First-principles data

At the r²SCAN+rVV10 level, CsLiNp2Se4 (space group #63) shows a zz component of the Cs electric-field-gradient tensor in its principal axis system of -3.54 ×10²¹ V/m², a η of the EFG at Cs of 0.29, a magnitude of e²qQ/h at the Cs site of 0.293 MHz, a frequency of the uppermost Cs NQR line of 0.062 MHz, a zz component of the Li electric-field-gradient tensor in its principal axis system of -0.064 ×10²¹ V/m² and a η of the EFG at Li of 0.20.
At the r2SCAN level, InAlWO6 (space group No. 163) shows a calculated minimum direct band gap of 3.30 eV and a calculated band gap in the presence of spin-orbit coupling of 3.04 eV.